Calculated properties

| Crystal | Case | Theory | Remark | Result |
|---|---|---|---|---|
| V_N–O pair near the Al2O3/GaN(0001) heterointerface | depth 0.9 Å in the GaN, N-polar (000-1) face against Al2O3, interface 2 | r2SCAN | one site in one model; not checked against measurements | O binding energy at fixed charge state q = +1 (free-atom reference, positive = bound) 7.90 eV; energy released on binding a free O atom with the Fermi level in the middle of the GaN band gap 7.90 eV; O binding energy Eb (free-atom reference, positive if bound, EF at the GaN CBM) 7.90 eV |
| regular Si-Si bond with added O near the interface of SiO2 on Si0.5Ge0.5(001) strained to Si | 1.6 Å from interface 1 on the Si0.5Ge0.5 side | r2SCAN | one site in one model; not checked against measurements | O binding energy at fixed charge state q = 0 (free-atom reference, positive = bound) 7.35 eV; Eb vs. free O atom (EF = EV of Si0.5Ge0.5, positive when bound) 7.35 eV; energy released on binding a free O atom with the Fermi level in the middle of the Si0.5Ge0.5 band gap 7.35 eV; O binding energy Eb (free-atom reference, positive if bound, EF at the Si0.5Ge0.5 CBM) 7.35 eV |